Simulation summary

Formula; Symmetry; System; Method; Remark; Result
gas-phase oxidative addition of Cl2 to the Rh amidinate Rh(Me-amd)(CO)2 to give Rh(Me-amd)Cl2(CO)2; -; Me-amd: N,N'-dimethylacetamidinate; transition-state theory with Eckart tunneling on ωB97M-V//ωB97X-D3(BJ); "this method missed its lab check on rates; spin-contaminated; may be far slower at low pressure"; "log10 of the reaction efficiency k/k_coll at 100 °C in the high-pressure limit -8.1; log10 of the reaction efficiency k/k_coll at 200 °C in the high-pressure limit -7.3; log10 of the reaction efficiency k/k_coll at 300 °C in the high-pressure limit -6.8; log10 of the reaction efficiency k/k_coll at 400 °C in the high-pressure limit -6.4"
niobium subnitride; P-31m; vacancy-mediated migration of Cr, on Nb's site, paired with a vacancy of Nb; RPBE on r2SCAN geometries; -; local magnetic moment on Cr in the transition state 0 Bohr magnetons
hexagonal boron nitride; -; Si(B)–Vac(B), at the measured lattice, charge -3, spin 1/2, about C1 symmetry, nucleus: B with 3 N at 1.42 to 1.47 Å, 3.23 Å from the atom with the most spin; HSE06; -; "nuclear quadrupole coupling constant of ¹¹B 3.57 MHz; nuclear quadrupole coupling asymmetry η 0.26; Voronoi spin population of the atom 0.042 electrons; site-projected net spin of p character (PAW sphere) -0.002 electrons"
amorphous InGaZnO4 (cooled at 270 K/ps); -; "O atom (neighbours Ga at 1.99 Å (which has 5 O), In at 2.06 Å (4 O), In at 2.07 Å (5 O); 3.16 Å from the defect) at an O vacancy (charge 0; the missing O was bonded to 2 In, 1 Ga and 1 Zn; nearest metals Zn at 1.8 Å, In at 1.9 Å, In at 2.7 Å, Ga at 3.3 Å and Ga at 3.5 Å), 1 eV broadening, energy scale calibrated to ZnO's measured peak"; r2SCAN with half a core hole; "not checked against measurements; a learned potential made the glass; includes a lasting rearrangement of the glass"; "maximum cross-section σ_max of the 1st of 3 O K-edge absorption peaks 1.01 Mb; O K-edge absorption cross section at the 2nd of 3 peaks 0.89 Mb; O K-edge XANES intensity at the top of peak 3 of 3 (as a cross section) 0.77 Mb"
elemental silicon; -; Au(Si)–Cr(i), charge 0, spin 3/2, about C3v symmetry, nucleus: Au with 4 Si at 2.32 to 2.50 Å and 1 Cr at 2.61 Å, part of the defect, 2.61 Å from the atom with the most spin; DD-PBE0 on HSE06 geometries; "transition-metal guests' couplings missed their lab check; may be spin-contaminated; sensitive to the k-mesh; the orbital term is left out, and may be large"; "isotropic HFCC of gold-197 22.2 MHz; dipolar part T of the ¹⁹⁷Au hyperfine coupling (A∥ = a_iso + 2T) 2.79 MHz"
GaP(001) 2×2 surface under H coverage; -; "reaction Ga(C2H5)3(g) + H* → Ga(C2H5)2* + C2H6(g) (exchange with a surface group; the molecule's C atom bonds to the surface group's H atom, and the rest of the molecule stays on the surface) at a surface P atom, one H on each dimer, 1.18 nm² cell"; ωB97M-V//r2SCAN+rVV10; "not checked against measurements; includes a rearrangement after desorption"; desorption energy of the gaseous product 0.01 eV
fluorinated β-Ga2O3(010), with 11.6 F per nm²; -; ligand transfer F* + SiH2Cl2 → Cl* + SiH2FCl, which hands Cl to a top Ga atom (originally bonded to 3 F and 2 O), 1.37 nm² cell; ωB97M-V//r2SCAN+rVV10; "not checked against measurements; the ligand ends on another atom; the surface is metastable, as it has a lower form"; "energy change of reaction, separated reactants to products after desorption -0.82 eV; product desorption energy 0.15 eV"
silanol-terminated SiO2(101) in the α-cristobalite structure, αOH = 4.9 OH/nm² (single silanols only); -; "reaction O-Sb(OEt)2* → O-Sb(OH)(OEt)* + CH2=CH2 (alkene elimination; following O-H* + Sb(OEt)3 → O-Sb(OEt)2* + EtOH; the grafted Sb is bonded to one O of the surface), 1.63 nm² cell"; transition-state theory on HSE06-D3(BJ)//r2SCAN+rVV10; not checked against measurements; "log k (base 10, s⁻¹), 100 °C -17.0; log k (base 10, s⁻¹), 200 °C -10.7; log k (base 10, s⁻¹), 300 °C -6.5; log k (base 10, s⁻¹), 400 °C -3.6"
an O vacancy near the interface of SiO2 on the polar faces of 4H-SiC; -; 5.2 Å into the amorphous SiO2 from interface 1, the Si face, (0001), of 4H-SiC against SiO2, total charge 0, reaction: Si-Si + a free H atom → Si• + H-Si, or a bridge of H; HISS; "one path at one site in one model; more than one step, with one saddle converged; not checked against measurements"; ETS relative to the isolated neutral site and a free H atom 0.13 eV
gaseous Hf(NHMe)(NMe2)3⁻; -; doublet, anion of: tris(dimethylamido)(methylamido)hafnium; ωB97X-D3(BJ); the ion is at best metastable; ZPE 8.069 eV
SiHMe3 adsorbed on bare rutile SnO2(110); -; coverage 0.78 per nm², reacted: split into SiC2H6 (on O) and CH4 (unbound), 1 Si-H and 1 Si-C bonds opened and 1 C-H bond formed; rev-vdW-DF2//r2SCAN+rVV10; "not checked against measurements; electrons probably enter the slab's conduction band, so it's sensitive to the cell and method; depends on the slab's thickness; other products may be lower"; reactive adsorption energy relative to the gas-phase molecule (negative = exothermic) -3.80 eV
a shorted capacitor of tetragonal (P4mm) PbZr0.5Ti0.5O3 (001) between Cu(001) electrodes; -; 16 cation planes thick, ending in (Zr,Ti)O2 below and PbO above, ordered alloy, fcc Cu strained to fit the film, single domain; PBEsol on r2SCAN+rVV10 geometries; "not checked against measurements; an interface reacted; a band edge may be pinned at the Fermi level; such voltages were far off in lab checks, mostly with the wrong sign"; built-in voltage Vbi (top minus bottom electron barrier, D = 0) 0.11 V
all-amorphous HfO2-on-Al2O3 stack; -; "O atom (bonded to 4 Hf at 2.11 to 2.83 Å; 4.6 Å from the defect's centre; 5.9 Å into the amorphous HfO2 from the interface) at an O vacancy (charge +2; 5.1 Å into the amorphous HfO2 from the interface) in a stack"; HSE06 ΔSCF; "atoms' shifts narrowly missed their lab check; one small model of the interface; includes a wider rearrangement of the stack"; O 1s binding energy shift relative to the average inside the defect-free amorphous HfO2 0.01 eV
CH3OH* → CH3O* + H* on EtCp-precovered Ir(111) (1.9 EtCp/nm²); -; 1.61 nm² cell; harmonic transition-state theory on rev-vdW-DF2; this method missed its lab check on clean surfaces' barriers; "log10 of the forward rate constant in s⁻¹ at 200 °C 6.4; log10 of the forward rate constant in s⁻¹ at 300 °C 7.3; log10 of the forward rate constant in s⁻¹ at 400 °C 7.9; log10 of the reverse rate constant in s⁻¹ at 300 °C, per site at unit coverages 9.4"
an N vacancy near the interface of Al2SiO5 on GaN(0001); -; 6.1 Å into the GaN from interface 2, the N face, (000-1), of GaN against Al2SiO5, at a site bonded to 4 Ga, Fermi level at the VBM of GaN, against N2 molecules; HISS; "one site in one model; not checked against measurements"; "formation energy of the +2 charge state -0.59 eV; formation energy of the +1 charge state 0.61 eV; formation energy of the 0 charge state 4.68 eV; formation energy of the -1 charge state 8.39 eV"
reaction Al(CH3CH(CH2)CH3)(dmap)* → Al(CH3CH(CH2)CH3)* + dmap* on Al-terminated NiAl(100); -; dmap: 1-dimethylamino-2-propoxide; RPBE//rev-vdW-DF2; DFT didn't follow the whole path; forward barrier Ea,fwd, referenced to the adsorbed reactant 0.59 eV
adsorbate-free AlN(10-10); -; ordered monolayer of the sulfonic acid C4H10O3S (R-SO3H → RSO3* + H*, R = butyl, H* on a surface anion), 3.24 molecules per nm², 1 per cell; rev-vdW-DF2; this kind of calculation missed its lab check; SAM thickness (uncoated surface's top atom to molecules' top atom, H atoms excluded) 5.5 Å
strontium difluoride; Fm-3m; fluorite-type structure, in shear on (111) along [11-2], other stresses relaxed; PBEsol; "the same calculation in r2SCAN missed its lab check; in r2SCAN an instability sets in before the peak"; theoretical shear strength at the first true-stress peak 9.46 GPa
polar orthorhombic (Pca21) HfO2 with La on 6.25% of the cation sites and Ta on 6.25% of the cation sites; -; (001) film at 0% biaxial strain, one quasi-random Hf28La2Ta2O64 cell, uniform polarization reversal with oxygen crossing the cation planes, through Pbcm; r²SCAN; not checked against measurements; "switching barrier Eb 167.5 meV per formula unit; energy difference between the reversed and initial states at fixed dopant positions 0.4 meV per formula unit; Psp (half the switching charge along c) 70.3 μC/cm²"
HCHO(ads) → CH2(ads) + O(ads) on Ru(0001) with 1.3 nm⁻² of preadsorbed 1,5-cyclooctadiene; -; 1.59 nm² cell, cod: 1,5-cyclooctadiene; harmonic transition-state theory on rev-vdW-DF2; this method missed its lab check on clean surfaces' barriers; "log10 of the forward rate constant in s⁻¹ at 200 °C 4.7; log10 of the forward rate constant in s⁻¹ at 300 °C 6.2; log10 of the forward rate constant in s⁻¹ at 400 °C 7.3; log10 of the reverse rate constant in s⁻¹ at 300 °C, per site at unit coverages -3.6"
molybdenum monocarbide; P-6m2; vacancy-mediated migration of Fe, on C's site, paired with a vacancy of C; PBEsol on r2SCAN geometries; "not checked against measurements; a lower path may be missing; activation energies built on it missed their lab check"; "Em in the (001) plane 2.62 eV; upper bound on the migration barrier for three-dimensional diffusion 4.54 eV; E_saddle,max (solute hops) − E_min (solute–vacancy pair) 2.46 eV"
adsorbed N atom on Rh(111) in the presence of preadsorbed ethylcyclopentadienyl (1.9 nm⁻²); -; 1.57 nm² cell; optB88-vdW//rev-vdW-DF2; "the same calculation in rev-vdW-DF2 missed its lab check on clean surfaces; the clean surface's cell may differ in width"; ΔE_ads relative to the clean surface (positive = weaker adsorption) 0.04 eV
solid Zr(C15H27N2)(C7H7) (C15H27N2 has SMILES CC(C)(C)c1nc(C(C)(C)C)c(C(C)(C)C)[n-]1, C7H7 has SMILES C1=CC=C[CH-]C=C1); -; molecular crystal, space group P21/c, 4 formula units per primitive cell; rev-vdW-DF2; -; "mean bond length ⟨d(Zr–N)⟩ 2.455 Å; mean bond length ⟨d(Zr–C)⟩ 2.392 Å; shortest intermolecular H···H distance 2.18 Å; nearest C–H distance between neighboring molecules 2.79 Å; shortest intermolecular C···C distance 3.50 Å"
palladium monosilicide; Pnma; MnP-type structure, axes b < a < c, in tension along [010], other stresses relaxed; r²SCAN; "this method missed its lab check; in r2SCAN an instability sets in before the peak"; "ideal tensile strength (first maximum of the true stress) 15.2 GPa; ideal strength to Young's modulus ratio 0.182"
SnSSe/SnS2 van der Waals bilayer midway between AbC AbC and AbC BcA stacking, upper SnSSe layer with Se facing SnS2, S facing vacuum and Sn in between; -; sites lettered from the bottom, anions in capitals, strained to a common lattice; r2SCAN+rVV10; not checked against measurements; "total energy relative to the AbC AbC-stacked bilayer 19.50 meV per unit cell; distance from the top atomic plane of the lower layer to the bottom atomic plane of the upper layer 3.275 Å; dipole potential step (upper vacuum relative to lower vacuum) -271.2 mV"
TaN; P-6m2; Zn migration by the vacancy mechanism, on N's site, paired with a vacancy of N, rich limits set by the pure elements or spontaneous vacancies, ignoring other compounds; optB86b-vdW on r2SCAN geometries; "the same calculation in r2SCAN missed its lab check; may not be converged with the cell's size; diffusion in real samples may be far faster"; "Ta-rich activation energy for diffusion via equilibrium vacancies 4.91 eV; N-rich activation energy for diffusion via equilibrium vacancies 7.58 eV"
an O vacancy near the interface of HfSiO4 on Si(001); -; 2.9 Å into the amorphous HfSiO4 from interface 2, the lower (001) face of Si against HfSiO4, at a site bonded to 3 Hf; r²SCAN; "one site in one model; includes a wider rearrangement of the stack; the carrier is trapped on other atoms nearby; not converged with the cell's size; a lower structure may be missing; the same calculation in HSE06 missed its lab check"; effective electron correlation energy, U_eff, of the defect in charge state +1 -1.11 eV
amorphous oxide with a metal composition of In:Ga:Zn = 1:4:1; -; "O atom (bonded to 1 In and 2 Ga; 2.58 Å from the defect) at interstitial H (charge -1; as H on metal; nearest metals Ga at 1.5 Å, Ga at 2.6 Å, Ga at 2.6 Å, In at 2.9 Å and Zn at 3.2 Å)"; r²SCAN; "not checked against measurements; a learned potential made the glass; usually not the lowest form at this charge; includes a lasting rearrangement of the glass; without the cell's charged background, about 0.2 eV higher per unit of positive charge; with the core hole its sign may differ"; "initial-state oxygen 1s core-electron binding energy minus its mean value in the film without defects 0.33 eV; initial-state chemical shift of the O 1s XPS binding energy from the same atom's defect-free value 0.07 eV"
gaseous Mn(OAc)2; -; name: bis(acetato)manganese; binary-encounter-Bethe (BEB) theory on G0W0 levels//ωB97X-D3(BJ); not checked against measurements; "total cross section for ionization by electron impact at 100 eV 18.9 Å²; total cross section for ionization by electron impact at 200 eV 16.2 Å²; total cross section for ionization by electron impact at 500 eV 10.2 Å²; total cross section for ionization by electron impact at 1000 eV 6.34 Å²"
zinc blende AlN with Zn on 8.33% of the cation sites and Ge on 8.33% of the cation sites; -; stress-free, one quasi-random Al40Zn4Ge4N48 cell; r²SCAN; not checked against measurements; ΔE vs. wurtzite (B4) 15.8 meV per formula unit
3-atom Mn nucleus on an Ag(111) substrate; -; lowest form found, unreacted with the surface; r2SCAN+rVV10; this method missed its lab check; "energy per atom to break the cluster up completely into isolated adatoms on the surface 0.34 eV; detachment energy of one atom to an isolated adatom 0.76 eV; average energy per atom needed to remove all atoms of the cluster from the surface to vacuum as free atoms 2.35 eV"
thermal ALD of CuAl2 on Al-terminated θ-CuAl2(001) from [CuCl]3, then AlH3(N(CH3)3); -; doses: 10 Pa for 2 s then 100 Pa for 10 s, with 5 s purges; a mean-field microkinetic model on optB88-vdW//rev-vdW-DF2 (worse than guessing on published processes); "this model missed its lab check; growth may be false or begin too cold, as the functionals may put it too far downhill; growth from the precursor alone may be false; some by-products' volatility is assumed; saturation is unsure, as dense layers rebuild the surface; unlimited, CVD-like growth from an endless supply of gas; the amount may depend on the film's assumed reach; not yet steady"; "net Al deposition per ALD cycle at 400 °C 160 atoms/nm²; net Cu deposition per ALD cycle at 400 °C 75 atoms/nm²"